First-principles data

Crystal & Symmetry & System & Theory & Remark & Electron affinity [eV] \\
\hline
Sc$_2$MoO$_6$(100) surface & P4$_2$/mnm, No. 136 & outermost layer O, subsurface 2 O, from the bulk band edges & HSE06 & - & 5.41 \\
Cs$_2$TcF$_6$(10-10) surface & P-3m1, No. 164 & outermost layer Cs, subsurface F, from the bulk band edges & HSE06 & - & 1.67 \\
Tl4Si5O12 & C2/c & (11-1) surface, ending in O over O and 2 O, from the bulk band edges & HSE06 & - & 1.97 \\
KPrF4 & Pnma & (101) surface, ending in F over half a plane of F, K, half a plane of F and Pr, from the bulk band edges & r2SCAN & 4f levels left out & 0.18 \\
ZnSeO4·H2O & C2/c & (111) surface, ending in H over H, O, O and O, from the bulk band edges & r2SCAN & - & 4.25 \\
Ag3SbF12 & P-1 & (001) surface, ending in half a plane of F over F and F, from the bulk band edges & HSE06 & - & 7.12 \\
CsPO$_2$S(100) surface & P-1, No. 2 & outermost layer O, subsurface CsS, from the bulk band edges & HSE06 & - & 1.03 \\
CdZn$_3$Se$_4$(001) surface & P-4m2, No. 115 & outermost layer a half-occupied layer of Zn, subsurface Se, Zn, Se and Cd, from the bulk band edges & HSE06 & - & 3.89 \\
hexagonal Y2O2S & P-3m1 & (01-11) surface, ending in O over Y, from the bulk band edges & HSE06 & - & 1.89 \\
ZnPdF$_6$(0001) surface & R-3, No. 148 & outermost layer a half-occupied layer of Zn, subsurface 3 F, from the bulk band edges & HSE06 & - & 7.73 \\
antiperovskite Na$_3$OCl(100) surface & - & outermost layer NaCl, subsurface Na$_2$O, from the bulk band edges & r2SCAN & - & 1.09 \\
MgCdTe$_2$(101) surface & Pm, No. 6 & outermost layer MgTe (out of MgCdTe$_2$), subsurface MgCdTe$_2$, from the bulk band edges & HSE06 & - & 3.15 \\
Cu$_2$MgSiSe$_2$S$_2$(100) surface & C2, No. 5 & outermost layer a half-occupied layer of Cu, subsurface SeS, from the bulk band edges & HSE06 & - & 3.04 \\
AgZn$_2$InS$_4$(110) surface & I-42m, No. 121 & outermost layer Zn$_2$S$_2$, subsurface AgInS$_2$, from the bulk band edges & r2SCAN & - & 4.71 \\
monoclinic WMnSr2O6(001) surface & #14 & terminated by a half-occupied layer of Sr over O, from the bulk band edges & r2SCAN+U & - & 0.78 \\
MnF$_3$(11-1) surface & C2/c, No. 15 & outermost layer F, subsurface 2 F, from the bulk band edges & HSE06 & - & 7.06 \\